DFT results

| formula | case | theory | shortest nonbonded H···B distance between adsorbate H and surface B [Å] |
|---|---|---|---|
| SiMe3(NMe2) adsorbed on a free monolayer of h-BN | coverage 0.74 per nm², intact | r2SCAN+rVV10 | 2.76 |